Relaxed structures from a DFT study of Sc(Me-amd)Cp2 adsorbed on Al/Sc-terminated Al3Sc(111) precovered with 3.4 C2H5 per nm²

They can include metastable forms and reference structures, such as a clean host or a free molecule. Learned potentials proposed many of the starting structures, and made any amorphous part.

A slab (Al84C28H54N2Sc29), relaxed in rev-vdW-DF2 with the first 56 atoms held:
197
Lattice="15.3199 0 0 -7.66 13.2674 0 0 0 30" pbc="T T F"
Sc 0 0 6
Al 7.66 0 6
Al 2.736 0.948 6
Al 10.396 0.948 6
Sc 5.471 1.895 6
Al 13.131 1.895 6
Al 0.547 2.843 6
Al 8.207 2.843 6
Al 3.283 3.791 6
Sc 10.943 3.791 6
Al -1.641 4.738 6
Al 6.019 4.738 6
Sc 1.094 5.686 6
Al 8.754 5.686 6
Al -3.83 6.634 6
Al 3.83 6.634 6
Al -1.094 7.581 6
Sc 6.566 7.581 6
Al 1.641 8.529 6
Al 9.301 8.529 6
Sc -3.283 9.477 6
Al 4.377 9.477 6
Al -0.547 10.424 6
Al 7.113 10.424 6
Al -5.471 11.372 6
Sc 2.189 11.372 6
Al -2.736 12.32 6
Al 4.924 12.32 6
Al 6.019 0.316 8.364
Al 13.678 0.316 8.364
Al 1.094 1.264 8.364
Sc 8.754 1.264 8.364
Al 3.83 2.211 8.364
Al 11.49 2.211 8.364
Sc -1.094 3.159 8.364
Al 6.566 3.159 8.364
Al 1.641 4.107 8.364
Al 9.301 4.107 8.364
Sc 4.377 5.054 8.364
Al 12.037 5.054 8.364
Al -0.547 6.002 8.364
Al 7.113 6.002 8.364
Al 2.189 6.95 8.364
Sc 9.848 6.95 8.364
Al -2.736 7.897 8.364
Al 4.924 7.897 8.364
Sc 0 8.845 8.364
Al 7.66 8.845 8.364
Al -4.924 9.793 8.364
Al 2.736 9.793 8.364
Al -2.189 10.74 8.364
Sc 5.471 10.74 8.364
Al 0.547 11.688 8.364
Al 8.207 11.688 8.364
Sc -4.377 12.636 8.364
Al 3.283 12.636 8.364
Sc 12.011 0.677 10.724
Al -0.551 1.549 10.735
Al 9.84 2.516 10.733
Al 4.933 3.471 10.732
Sc 7.675 4.391 10.716
Al 2.739 5.368 10.737
Sc -2.231 6.353 10.713
Sc 3.315 8.208 10.737
Al -1.63 9.146 10.75
Al 6.01 9.162 10.725
Sc 8.707 10.141 10.693
Al 3.827 11.077 10.745
Sc -1.129 11.963 10.729
Al 1.607 12.936 10.739
Al 4.369 0.639 10.784
Al 7.139 1.543 10.806
Sc 2.173 2.544 10.77
Al 12.607 3.491 10.805
Al -0.033 4.408 10.817
Al 10.373 5.354 10.775
Al 5.452 6.292 10.789
Al 0.565 7.263 10.778
Al 8.194 7.267 10.803
Al 1.089 10.059 10.759
Al -3.847 11.062 10.791
Al 6.506 11.994 10.816
Al -6.005 12.972 10.764
Al -4.44 8.197 10.855
Al 6.027 4.774 13.005
Al 4.438 9.631 13.048
Al -5.41 11.367 13.01
Al 10.222 0.913 13.054
Al 3.435 3.859 13.059
Al -1.67 4.807 13.058
Al -0.975 7.581 13.085
Al 9.234 8.575 13.135
Al -0.469 10.301 13.055
Al 4.855 12.39 13.103
Al -0.008 13.2 13.087
Al 2.765 0.917 13.162
Sc 5.549 1.919 13.222
Sc 10.97 3.731 13.207
Sc 1.124 5.599 13.236
Al 8.788 5.698 13.175
Sc 6.49 7.595 13.229
Al 1.663 8.482 13.195
Sc -3.242 9.456 13.202
Al 7.091 10.456 13.233
Sc 2.18 11.352 13.153
Sc 7.651 13.212 13.219
Al 13.159 1.938 13.25
Al 0.504 2.833 13.28
Al 8.207 2.824 13.25
Al 3.848 6.633 13.267
Al 11.455 6.634 13.318
Al -2.754 12.325 13.334
C 12.225 2.383 15.139
C 7.411 11.402 15.142
C 7.24 2.626 15.159
C 0.947 3.714 15.177
C 4.726 7.109 15.172
C -3.487 7.482 15.204
C -2.761 11.459 15.245
H 10.205 3.262 15.332
H -3.092 8.521 15.298
H -2.728 10.35 15.35
H 14.471 0.249 15.362
H 5.734 1.026 15.361
H 11.883 1.381 15.448
H 5.041 2.7 15.385
H 11.558 4.466 15.395
H 2.022 5.635 15.364
H 0.215 5.781 15.413
H 6.895 6.765 15.42
H 6.429 8.513 15.352
H 2.749 10.425 15.376
H -6.717 13.25 15.38
H 1.828 3.123 15.484
H 7.373 3.662 15.522
H -2.622 6.872 15.533
H 3.981 7.849 15.52
H 8.228 10.752 15.506
H 8.056 2.009 15.579
H 13.208 2.564 15.614
H 4.46 6.13 15.614
H 6.463 11.014 15.559
H -1.763 11.768 15.604
C 5.917 2.079 15.688
H 0.061 3.261 15.659
C 11.256 3.431 15.677
C 1.081 5.138 15.705
C 6.105 7.502 15.701
C 7.622 12.815 15.684
H 9.834 7.995 15.941
H 0.124 10.809 15.871
C 2.306 11.3 15.874
H -4.84 11.609 15.906
H 10.294 6.316 16.25
C 10.683 7.346 16.212
C 0.922 11.479 16.176
C -3.846 11.989 16.192
H -3.906 13.09 16.168
H -0.67 8.593 16.529
C 3.027 12.359 16.493
H 4.105 12.496 16.452
H 0.968 7.925 16.609
H 5.87 2.04 16.788
H 11.185 3.44 16.777
H 1.121 5.196 16.804
H 6.147 7.564 16.8
H 7.615 12.863 16.784
C 0.799 12.627 16.989
H -4.318 7.623 17.233
C 0.124 8.261 17.229
H -3.667 11.687 17.24
C 2.103 13.167 17.19
H 4.997 10.079 17.34
H -0.129 13.031 17.389
H 10.001 0.794 17.765
H -0.262 7.377 17.773
N 0.577 9.304 18.117
H -2.24 9.953 18.077
H 3.519 8.051 18.326
C 4.452 10.083 18.283
Sc 2.076 10.862 18.286
C 3.684 9.014 18.807
C -0.265 9.97 18.911
C -1.726 9.62 18.996
H -1.864 8.531 19.06
H 4.858 12.135 19.087
C 4.373 11.167 19.199
N 0.3 11.004 19.547
H -1.261 12.447 19.778
H -2.219 10.092 19.854
C 3.13 9.433 20.042
C 3.559 10.761 20.288
C -0.472 11.922 20.351
H 2.453 8.855 20.667
H 0.199 12.69 20.76
H -0.959 11.428 21.212
H 3.292 11.368 21.15

A slab (Al84C28H54N2Sc29), relaxed in rev-vdW-DF2 with the first 56 atoms held:
197
Lattice="15.3199 0 0 -7.66 13.2674 0 0 0 30" pbc="T T F"
Sc 0 0 6
Al 7.66 0 6
Al 2.736 0.948 6
Al 10.396 0.948 6
Sc 5.471 1.895 6
Al 13.131 1.895 6
Al 0.547 2.843 6
Al 8.207 2.843 6
Al 3.283 3.791 6
Sc 10.943 3.791 6
Al -1.641 4.738 6
Al 6.019 4.738 6
Sc 1.094 5.686 6
Al 8.754 5.686 6
Al -3.83 6.634 6
Al 3.83 6.634 6
Al -1.094 7.581 6
Sc 6.566 7.581 6
Al 1.641 8.529 6
Al 9.301 8.529 6
Sc -3.283 9.477 6
Al 4.377 9.477 6
Al -0.547 10.424 6
Al 7.113 10.424 6
Al -5.471 11.372 6
Sc 2.189 11.372 6
Al -2.736 12.32 6
Al 4.924 12.32 6
Al 6.019 0.316 8.364
Al 13.678 0.316 8.364
Al 1.094 1.264 8.364
Sc 8.754 1.264 8.364
Al 3.83 2.211 8.364
Al 11.49 2.211 8.364
Sc -1.094 3.159 8.364
Al 6.566 3.159 8.364
Al 1.641 4.107 8.364
Al 9.301 4.107 8.364
Sc 4.377 5.054 8.364
Al 12.037 5.054 8.364
Al -0.547 6.002 8.364
Al 7.113 6.002 8.364
Al 2.189 6.95 8.364
Sc 9.848 6.95 8.364
Al -2.736 7.897 8.364
Al 4.924 7.897 8.364
Sc 0 8.845 8.364
Al 7.66 8.845 8.364
Al -4.924 9.793 8.364
Al 2.736 9.793 8.364
Al -2.189 10.74 8.364
Sc 5.471 10.74 8.364
Al 0.547 11.688 8.364
Al 8.207 11.688 8.364
Sc -4.377 12.636 8.364
Al 3.283 12.636 8.364
Sc 12.071 0.614 10.742
Al -0.527 1.578 10.748
Al 7.071 1.562 10.727
Sc 2.215 2.508 10.73
Al 12.566 3.457 10.717
Sc 7.696 4.403 10.737
Al 2.703 5.351 10.733
Al 10.42 5.367 10.736
Sc -2.156 6.304 10.738
Al 8.168 7.251 10.728
Sc 3.316 8.198 10.726
Al -1.655 9.14 10.726
Sc 8.792 10.091 10.741
Al 3.815 11.036 10.721
Al -3.806 11.054 10.746
Sc -1.059 11.982 10.746
Al -6.04 12.932 10.723
Al 1.664 12.947 10.739
Al 4.339 0.575 10.833
Al 9.805 2.46 10.813
Al 4.943 3.47 10.764
Al -0.039 4.365 10.839
Al 5.433 6.257 10.834
Al 0.569 7.251 10.754
Al -4.422 8.147 10.814
Al 6.044 9.154 10.762
Al 1.05 10.044 10.803
Al 6.526 11.938 10.812
Al 7.666 0.168 13.041
Al 8.765 5.849 13.039
Al 10.403 0.865 13.131
Al 13.113 2.064 13.077
Al 0.546 2.741 13.148
Sc 10.849 3.784 13.099
Al 3.268 3.945 13.054
Al 6.022 4.659 13.114
Al 11.502 6.549 13.135
Al -1.114 7.756 13.091
Al 1.643 8.455 13.088
Sc -3.382 9.464 13.111
Al 4.354 9.642 13.076
Al 7.122 10.357 13.128
Sc 2.079 11.361 13.108
Al -5.495 11.533 13.085
Al -2.743 12.218 13.136
Sc 7.552 13.253 13.117
Sc 5.36 1.875 13.242
Sc 0.985 5.67 13.238
Sc 6.457 7.566 13.241
Al 2.672 0.944 13.292
Al 8.154 2.859 13.332
Al -1.7 4.743 13.316
Al 3.782 6.638 13.273
Al 9.242 8.54 13.328
Al 4.842 12.322 13.336
Al -0.611 10.432 13.377
C 3.618 1.431 15.141
C 9.144 3.368 15.133
C -5.08 9.036 15.131
C 0.461 10.973 15.13
C 5.801 12.857 15.139
H 10.198 3.751 15.198
C -0.763 5.199 15.184
C 4.65 7.092 15.167
H -4.015 9.385 15.204
H 1.437 11.53 15.181
H 6.872 13.179 15.23
H 5.794 1.045 15.323
H 12.892 0.488 15.445
H 5.334 2.797 15.416
H 1.414 4.866 15.392
H 0.93 6.614 15.368
H 6.813 6.701 15.387
H 6.376 8.462 15.379
H 2.914 2.211 15.482
H 8.543 4.236 15.468
H -1.499 5.942 15.541
H 3.929 7.854 15.515
H -5.658 9.92 15.458
H -0.252 11.734 15.501
H 3.298 0.476 15.599
H -1.032 4.222 15.626
H 4.353 6.121 15.606
C 5.008 1.763 15.675
C 0.621 5.592 15.697
C 6.038 7.445 15.695
H 9.602 1.354 15.887
H 10.64 7.013 15.894
H 1.326 9.113 15.904
H 6.195 10.862 15.962
C 9.023 2.246 16.178
C 10.076 7.919 16.174
H -0.419 9.284 16.209
C 0.533 9.835 16.16
H 4.528 11.424 16.195
C 5.58 11.75 16.182
H 7.976 1.927 16.296
H 9.02 7.625 16.276
H -2.796 12.239 16.348
H -6.62 12.041 16.496
H 0.867 1.119 16.737
H 5.049 1.692 16.773
H 0.677 5.628 16.796
H 6.09 7.468 16.795
H 9.388 2.574 17.167
H 10.427 8.237 17.172
H 0.738 10.227 17.17
H 5.834 12.095 17.198
C -2.355 11.87 17.272
H -3.286 9.846 17.45
H 1.53 2.511 17.632
C -6.442 11.833 17.57
C 1.252 1.453 17.712
H 9.036 10.748 17.665
C -2.618 10.604 17.855
H 6.606 0.293 17.954
H 7.946 12.08 18.115
N -5.289 12.529 18.084
C -1.451 12.56 18.117
C 2.407 0.593 18.159
H 3.613 3.128 18.173
H 0.423 1.37 18.436
N 3.522 1.07 18.728
C 3.663 2.469 19.062
C -1.882 10.512 19.059
C -1.163 11.725 19.228
Sc -3.583 12.322 19.417
H 4.647 2.63 19.525
H -1.874 9.663 19.739
H 2.9 2.827 19.78
H -0.5 11.967 20.056
H -6.42 11.769 20.712
H -4.571 9.84 21.094
C -5.407 11.919 21.078
C -4.432 10.904 21.275
H 2.351 0.864 21.387
C -4.825 13.159 21.433
C -3.255 11.521 21.768
C -3.49 12.913 21.852
H -2.326 11.014 22.019
H 4.884 0.396 22.188

A slab (Al84C28H54N2Sc29), relaxed in rev-vdW-DF2 with the first 56 atoms held:
197
Lattice="15.3199 0 0 -7.66 13.2674 0 0 0 30" pbc="T T F"
Sc 0 0 6
Al 7.66 0 6
Al 2.736 0.948 6
Al 10.396 0.948 6
Sc 5.471 1.895 6
Al 13.131 1.895 6
Al 0.547 2.843 6
Al 8.207 2.843 6
Al 3.283 3.791 6
Sc 10.943 3.791 6
Al -1.641 4.738 6
Al 6.019 4.738 6
Sc 1.094 5.686 6
Al 8.754 5.686 6
Al -3.83 6.634 6
Al 3.83 6.634 6
Al -1.094 7.581 6
Sc 6.566 7.581 6
Al 1.641 8.529 6
Al 9.301 8.529 6
Sc -3.283 9.477 6
Al 4.377 9.477 6
Al -0.547 10.424 6
Al 7.113 10.424 6
Al -5.471 11.372 6
Sc 2.189 11.372 6
Al -2.736 12.32 6
Al 4.924 12.32 6
Al 6.019 0.316 8.364
Al 13.678 0.316 8.364
Al 1.094 1.264 8.364
Sc 8.754 1.264 8.364
Al 3.83 2.211 8.364
Al 11.49 2.211 8.364
Sc -1.094 3.159 8.364
Al 6.566 3.159 8.364
Al 1.641 4.107 8.364
Al 9.301 4.107 8.364
Sc 4.377 5.054 8.364
Al 12.037 5.054 8.364
Al -0.547 6.002 8.364
Al 7.113 6.002 8.364
Al 2.189 6.95 8.364
Sc 9.848 6.95 8.364
Al -2.736 7.897 8.364
Al 4.924 7.897 8.364
Sc 0 8.845 8.364
Al 7.66 8.845 8.364
Al -4.924 9.793 8.364
Al 2.736 9.793 8.364
Al -2.189 10.74 8.364
Sc 5.471 10.74 8.364
Al 0.547 11.688 8.364
Al 8.207 11.688 8.364
Sc -4.377 12.636 8.364
Al 3.283 12.636 8.364
Sc 3.246 8.246 10.629
Sc 2.251 2.514 10.729
Al 4.93 3.483 10.702
Al 12.592 3.466 10.72
Sc -2.203 6.272 10.72
Al 8.157 7.271 10.715
Al 3.811 11.071 10.747
Sc -1.063 12.011 10.742
Al 6.557 11.998 10.731
Al -6.039 12.946 10.73
Al 4.36 0.57 10.805
Sc 12.085 0.638 10.758
Al -0.535 1.635 10.78
Al 7.117 1.598 10.767
Al 9.85 2.541 10.79
Al 0.055 4.439 10.77
Sc 7.623 4.437 10.773
Al 2.701 5.419 10.765
Al 10.375 5.388 10.778
Al 5.421 6.321 10.814
Al 0.529 7.267 10.824
Al -4.402 8.201 10.772
Al -1.658 9.124 10.755
Al 5.988 9.203 10.844
Al 1.058 10.085 10.755
Sc 8.742 10.101 10.85
Al -3.824 11.07 10.764
Al 1.635 13.024 10.819
Al 0.591 2.83 13.026
Al 3.398 3.951 12.97
Al -1.559 4.582 13.002
Al 8.776 5.773 13.018
Al 3.81 6.724 13.031
Sc 15.245 0.032 13.093
Al 10.436 1.015 13.134
Sc 5.402 1.897 13.086
Al -1.123 7.588 13.122
Al 1.597 8.59 13.132
Al 4.24 9.473 13.12
Al -0.596 10.292 13.061
Sc 2.086 11.419 13.118
Al -5.464 11.59 13.111
Al 4.889 12.173 13.095
Al -2.717 12.269 13.148
Al 8.16 2.784 13.201
Sc 10.968 3.838 13.189
Al -3.753 6.553 13.201
Sc 6.576 7.623 13.222
Al 9.432 8.435 13.178
Sc -3.339 9.45 13.175
Al 7.604 0.031 13.374
Al 2.68 1.006 13.389
Al 13.136 1.91 13.352
Al 6.021 4.741 13.409
Al 7.061 10.448 13.39
Sc 1.106 5.697 13.616
C 11.403 5.644 15.139
C -4.959 9.152 15.079
H 14.806 0.508 15.234
C 13.896 1.165 15.19
C 3.701 1.494 15.179
H 4.751 1.892 15.211
C 6.995 9.377 15.223
H -2.793 9.813 15.232
H 1.516 11.668 15.228
C 0.68 12.415 15.165
H 10.02 3.926 15.323
C 6.174 5.696 15.272
H 6.052 6.801 15.344
H 7.344 8.319 15.3
H -5.5 10.083 15.314
H 11.772 3.483 15.393
H 3.1 2.349 15.54
H -2.921 5.923 15.527
H 10.68 6.371 15.548
H -0.201 11.835 15.5
H -1.055 2.12 15.612
H 9.784 8.341 15.564
H 7.864 9.914 15.64
C 11.027 4.264 15.674
H 5.204 5.344 15.669
H 4.763 12.899 15.75
H 3.248 4.658 15.838
C 2.255 5.101 15.849
C -3.588 9.209 15.76
H 9.503 0.857 15.904
H 0.908 3.302 15.853
C 1.017 4.384 15.851
C -0.041 5.334 15.907
H 8.273 5.653 15.893
C 1.957 6.5 15.889
C 0.534 6.646 15.939
H 2.683 7.308 15.92
H -3.162 8.213 15.936
H 4.918 9.023 15.855
H -3.451 12.751 15.893
H -1.099 5.098 15.964
H -0.01 7.586 16.005
C 12.854 0.567 16.145
C 8.643 0.237 16.207
C 3.621 0.36 16.213
H 7.388 4.157 16.243
C 7.297 5.255 16.218
C 5.808 9.591 16.171
H 5.511 10.652 16.196
H 2.582 0.021 16.349
H 7.783 0.914 16.329
H 12.009 1.257 16.3
H -3.653 9.736 16.728
H 10.954 4.226 16.774
H 13.286 0.335 17.136
H 4.008 0.677 17.198
H 6.052 9.284 17.204
H 1.214 13.068 17.194
H 7.128 5.603 17.254
H 0.29 1.636 17.755
H 12.918 2.982 18.039
H -2.743 5.751 18.031
H 4.327 6.263 17.976
Sc 1.245 5.511 18.101
H 1.904 2.009 18.393
H 2.647 8.341 18.364
C 0.829 2.137 18.582
N 0.533 3.55 18.677
C 3.527 6.31 18.715
N -0.793 5.351 18.811
H -1.887 7.121 18.771
C -0.708 4.014 18.855
C -2.062 6.039 18.856
C 2.639 7.402 18.915
C 13.408 3.127 19.017
H 13.682 2.136 19.397
H 0.595 1.592 19.514
C 3.184 5.293 19.64
H 12.67 3.578 19.693
H 3.665 4.32 19.73
H -2.603 5.872 19.806
C 1.756 7.059 19.97
C 2.088 5.754 20.414
H 0.948 7.677 20.356
H 1.57 5.191 21.186

A slab (Al84C28H54N2Sc29), relaxed in rev-vdW-DF2 with the first 56 atoms held:
197
Lattice="15.3199 0 0 -7.66 13.2674 0 0 0 30" pbc="T T F"
Sc 0 0 6
Al 7.66 0 6
Al 2.736 0.948 6
Al 10.396 0.948 6
Sc 5.471 1.895 6
Al 13.131 1.895 6
Al 0.547 2.843 6
Al 8.207 2.843 6
Al 3.283 3.791 6
Sc 10.943 3.791 6
Al -1.641 4.738 6
Al 6.019 4.738 6
Sc 1.094 5.686 6
Al 8.754 5.686 6
Al -3.83 6.634 6
Al 3.83 6.634 6
Al -1.094 7.581 6
Sc 6.566 7.581 6
Al 1.641 8.529 6
Al 9.301 8.529 6
Sc -3.283 9.477 6
Al 4.377 9.477 6
Al -0.547 10.424 6
Al 7.113 10.424 6
Al -5.471 11.372 6
Sc 2.189 11.372 6
Al -2.736 12.32 6
Al 4.924 12.32 6
Al 6.019 0.316 8.364
Al 13.678 0.316 8.364
Al 1.094 1.264 8.364
Sc 8.754 1.264 8.364
Al 3.83 2.211 8.364
Al 11.49 2.211 8.364
Sc -1.094 3.159 8.364
Al 6.566 3.159 8.364
Al 1.641 4.107 8.364
Al 9.301 4.107 8.364
Sc 4.377 5.054 8.364
Al 12.037 5.054 8.364
Al -0.547 6.002 8.364
Al 7.113 6.002 8.364
Al 2.189 6.95 8.364
Sc 9.848 6.95 8.364
Al -2.736 7.897 8.364
Al 4.924 7.897 8.364
Sc 0 8.845 8.364
Al 7.66 8.845 8.364
Al -4.924 9.793 8.364
Al 2.736 9.793 8.364
Al -2.189 10.74 8.364
Sc 5.471 10.74 8.364
Al 0.547 11.688 8.364
Al 8.207 11.688 8.364
Sc -4.377 12.636 8.364
Al 3.283 12.636 8.364
Sc 12.073 0.613 10.744
Al -0.527 1.578 10.748
Al 7.073 1.56 10.731
Sc 2.215 2.509 10.731
Al 12.568 3.457 10.717
Sc 7.696 4.401 10.736
Al 2.704 5.353 10.731
Al 10.421 5.365 10.734
Sc -2.155 6.306 10.737
Al 8.169 7.25 10.727
Sc 3.318 8.201 10.727
Al -1.654 9.142 10.726
Sc 8.793 10.091 10.737
Al 3.817 11.039 10.725
Al -3.804 11.057 10.747
Sc -1.058 11.982 10.749
Al -6.039 12.934 10.72
Al 1.666 12.947 10.745
Al 4.339 0.575 10.837
Al 9.807 2.459 10.812
Al 4.944 3.469 10.765
Al -0.038 4.367 10.836
Al 5.434 6.258 10.832
Al 0.57 7.253 10.753
Al -4.421 8.147 10.811
Al 6.045 9.154 10.759
Al 1.054 10.048 10.806
Al 6.526 11.939 10.811
Al 8.763 5.844 13.036
Al 7.662 0.169 13.052
Al 10.409 0.866 13.137
Al 13.113 2.064 13.079
Al 0.543 2.748 13.14
Sc 10.849 3.785 13.098
Al 3.269 3.95 13.05
Al 6.024 4.663 13.113
Al 11.502 6.548 13.126
Al -1.116 7.759 13.091
Al 1.644 8.458 13.084
Sc -3.383 9.466 13.107
Al 4.36 9.649 13.079
Al 7.125 10.356 13.116
Sc 2.084 11.364 13.12
Al -5.489 11.535 13.073
Al -2.738 12.224 13.146
Sc 7.557 13.255 13.119
Sc 5.359 1.883 13.243
Sc 0.985 5.674 13.236
Sc 6.457 7.567 13.238
Al 2.674 0.95 13.299
Al 8.155 2.858 13.335
Al -1.699 4.743 13.313
Al 3.785 6.642 13.274
Al 9.242 8.529 13.31
Al -0.609 10.433 13.386
Al 4.856 12.325 13.37
C 9.148 3.374 15.134
C -5.098 9.012 15.117
C 0.466 10.973 15.144
C 5.885 12.865 15.146
C 3.587 1.455 15.164
H 10.193 3.782 15.195
C -0.766 5.212 15.179
C 4.658 7.099 15.166
H -4.072 9.463 15.192
H 1.392 11.609 15.187
H 6.935 13.259 15.214
H 5.339 2.806 15.331
H 1.411 4.877 15.385
H 0.928 6.626 15.359
H 6.823 6.718 15.386
H 6.378 8.478 15.374
H 12.937 0.459 15.482
H 5.738 1.041 15.453
H 2.863 2.222 15.493
H 8.53 4.23 15.469
H -1.5 5.959 15.531
H 3.935 7.859 15.514
H 9.569 9.839 15.452
H -0.299 11.672 15.536
H 3.282 0.5 15.624
H -1.037 4.239 15.627
H 4.365 6.129 15.607
C 4.972 1.814 15.697
C 0.618 5.605 15.69
C 6.045 7.46 15.693
H 9.664 1.377 15.892
H 10.794 7.024 15.864
H 1.51 9.195 15.885
H 6.385 10.869 15.906
C 10.155 7.877 16.15
C 0.642 9.822 16.146
C 9.055 2.25 16.179
H 9.128 7.49 16.248
H -0.245 9.171 16.164
C 5.779 11.744 16.194
H 8.019 1.897 16.294
H 4.737 11.405 16.305
H -5.506 11.911 16.298
H -3.012 12.038 16.321
H 4.997 1.911 16.794
H 0.677 5.639 16.789
H 6.097 7.486 16.793
H 10.48 8.22 17.149
H -2.797 9.463 17.056
H 9.405 2.591 17.169
H 0.792 10.205 17.171
H 6.14 12.082 17.18
C -2.64 11.683 17.281
C -5.829 11.976 17.336
H 8.624 9.948 17.712
C -2.53 10.325 17.666
H 2.393 0.801 17.902
C 8.854 10.949 18.074
C -5.708 13.112 18.18
H 5.529 0.302 18.379
C -2.178 12.482 18.358
C -1.981 10.281 18.975
Sc -4.248 11.342 19.177
C 8.572 11.45 19.371
C -1.761 11.613 19.401
C -6.284 12.786 19.435
H 10.372 7.818 19.6
H -1.777 9.382 19.552
H 8.113 10.893 20.184
H 1.322 0.17 20.304
H -1.357 11.918 20.363
N -4.524 9.638 20.515
C -4.695 8.209 20.595
H -3.779 7.682 20.929
H 9.809 7.911 21.281
N -4.096 11.674 21.334
C -4.277 10.379 21.599
H 3.953 0.373 21.876
C -3.777 12.649 22.346
H -2.806 12.459 22.844
H -3.4 9.019 23.017
C -4.199 9.777 22.978
H -4.548 12.721 23.136
H -5.139 9.261 23.225
H -4.001 10.53 23.748

A slab (Al84C28H54N2Sc29), relaxed in rev-vdW-DF2 with the first 56 atoms held:
197
Lattice="15.3199 0 0 -7.66 13.2674 0 0 0 30" pbc="T T F"
Sc 0 0 6
Al 7.66 0 6
Al 2.736 0.948 6
Al 10.396 0.948 6
Sc 5.471 1.895 6
Al 13.131 1.895 6
Al 0.547 2.843 6
Al 8.207 2.843 6
Al 3.283 3.791 6
Sc 10.943 3.791 6
Al -1.641 4.738 6
Al 6.019 4.738 6
Sc 1.094 5.686 6
Al 8.754 5.686 6
Al -3.83 6.634 6
Al 3.83 6.634 6
Al -1.094 7.581 6
Sc 6.566 7.581 6
Al 1.641 8.529 6
Al 9.301 8.529 6
Sc -3.283 9.477 6
Al 4.377 9.477 6
Al -0.547 10.424 6
Al 7.113 10.424 6
Al -5.471 11.372 6
Sc 2.189 11.372 6
Al -2.736 12.32 6
Al 4.924 12.32 6
Al 6.019 0.316 8.364
Al 13.678 0.316 8.364
Al 1.094 1.264 8.364
Sc 8.754 1.264 8.364
Al 3.83 2.211 8.364
Al 11.49 2.211 8.364
Sc -1.094 3.159 8.364
Al 6.566 3.159 8.364
Al 1.641 4.107 8.364
Al 9.301 4.107 8.364
Sc 4.377 5.054 8.364
Al 12.037 5.054 8.364
Al -0.547 6.002 8.364
Al 7.113 6.002 8.364
Al 2.189 6.95 8.364
Sc 9.848 6.95 8.364
Al -2.736 7.897 8.364
Al 4.924 7.897 8.364
Sc 0 8.845 8.364
Al 7.66 8.845 8.364
Al -4.924 9.793 8.364
Al 2.736 9.793 8.364
Al -2.189 10.74 8.364
Sc 5.471 10.74 8.364
Al 0.547 11.688 8.364
Al 8.207 11.688 8.364
Sc -4.377 12.636 8.364
Al 3.283 12.636 8.364
Al 4.375 0.619 10.748
Sc 2.191 2.517 10.668
Al 4.93 3.492 10.736
Sc 7.671 4.478 10.739
Al 10.424 5.35 10.735
Al 5.48 6.314 10.728
Sc -2.2 6.364 10.728
Sc 3.338 8.226 10.703
Al -1.616 9.167 10.733
Sc 8.758 10.156 10.679
Al -3.799 11.028 10.735
Al 1.659 12.957 10.725
Sc 12.034 0.665 10.775
Al -0.518 1.573 10.762
Al 7.176 1.59 10.8
Al 9.841 2.551 10.753
Al 12.654 3.484 10.834
Al 0.022 4.45 10.827
Al 2.732 5.357 10.772
Al 0.601 7.245 10.765
Al 8.24 7.286 10.832
Al -4.413 8.215 10.802
Al 6.021 9.184 10.78
Al 1.092 10.086 10.811
Al 3.843 11.076 10.78
Sc -1.064 12.011 10.832
Al 6.544 12.02 10.775
Al -5.952 12.944 10.836
Al 3.864 6.524 12.979
Al -0.939 7.655 13.018
Al 1.698 8.491 13.018
Al 7.043 10.371 13.003
Al 10.246 0.907 13.072
Sc 5.493 1.86 13.094
Al 0.499 2.792 13.102
Al 8.269 2.93 13.077
Al 3.327 3.733 13.078
Al 5.903 4.661 13.095
Al -1.608 4.804 13.09
Al 9.232 8.602 13.105
Al -2.895 12.248 13.087
Al 2.783 1.008 13.161
Sc 11.022 3.754 13.238
Al 11.436 6.656 13.24
Sc 6.525 7.53 13.187
Sc -3.282 9.389 13.177
Sc 2.102 11.355 13.217
Al 4.916 12.277 13.183
Sc -7.616 13.211 13.241
Al 7.649 0.133 13.27
Al 13.156 1.888 13.294
Al 4.371 9.487 13.343
Al -0.536 10.386 13.303
Al -5.492 11.331 13.256
Al 8.8 5.726 13.366
Sc 1.145 5.656 13.648
C 6.71 0.718 15.116
C -3.322 7.627 15.102
H 5.745 1.29 15.184
C 12.284 2.387 15.188
C 7.807 6.043 15.194
H 6.813 6.549 15.221
C 4.931 8.797 15.242
H -2.707 9.795 15.235
C 0.376 10.651 15.226
C -6.315 11.904 15.158
H -2.373 7.117 15.333
H 5.662 7.96 15.32
H 0.545 0.675 15.437
H 10.249 3.223 15.385
H 11.57 4.466 15.386
H 2.57 10.506 15.352
H 1.945 12.2 15.426
H 6.93 12.656 15.357
H 11.957 1.383 15.513
H 7.533 5.002 15.459
H 8.749 10.886 15.507
H -1.264 12.996 15.494
H 11.203 7.041 15.594
H 3.998 8.337 15.618
H 0.233 9.608 15.56
H -5.329 12.168 15.583
H 13.269 2.577 15.654
C 11.297 3.429 15.708
H 3.628 5.701 15.698
C -3.346 9.015 15.744
C 1.733 11.145 15.722
H -0.416 11.251 15.705
C -7.351 12.884 15.704
H 2.124 3.456 15.781
C 1.751 4.476 15.825
C 2.545 5.663 15.785
H -4.367 9.419 15.819
H 7.857 2.42 15.885
C 1.667 6.785 15.925
H 6.39 10.28 15.903
C 0.383 4.863 16.001
C 0.334 6.29 16.045
H 1.96 7.832 15.953
H 8.656 0.86 16.131
C 7.674 1.359 16.127
H -0.468 4.191 16.076
H 8.999 7.669 16.052
H -0.556 6.894 16.185
C 5.408 9.888 16.211
H 4.717 10.745 16.241
C 8.657 6.654 16.315
H 9.55 6.037 16.513
H 11.248 3.479 16.808
H -2.914 9.005 16.76
H 1.832 11.132 16.82
H -7.421 12.871 16.804
H 4.958 3.055 17.021
H 7.273 1.315 17.156
H 5.464 5.707 17.227
H 5.515 9.504 17.243
H 8.097 6.73 17.265
H 2.356 1.763 17.383
C 4.803 3.097 18.116
Sc 1.623 5.549 18.114
C 5.014 5.992 18.198
H 4.856 7.08 18.181
H 0.949 2.053 18.433
C 2.041 2.167 18.365
C 3.639 4 18.414
H 0.076 8.306 18.38
H 4.629 2.073 18.468
N 2.38 3.562 18.547
N 3.751 5.333 18.456
H 5.732 3.477 18.561
H -1.433 6.091 18.729
H 5.762 5.781 18.984
C 0.315 7.463 19.028
H 2.483 1.522 19.146
C -0.478 6.298 19.21
C 1.471 7.336 19.837
H 2.286 8.053 19.907
C 0.189 5.458 20.138
H -0.151 4.482 20.478
C 1.395 6.095 20.521
H 2.15 5.687 21.187
